Simulation summary

Os-Be compound OsBe$_3$ in Pmmn
functional: r²SCAN
magnetic moment: 0.0 μB per atom